Computed values

PBEsol at r2SCAN's lattice predicts that B_{Ga}-Mn_{Ga} in wurtzite GaN [P63mc, No. 186] (charge +1, C1 symmetry) has an interatomic distance d_B–N from the defect B, averaged over 4 adjacent N atoms of 1.653 Å.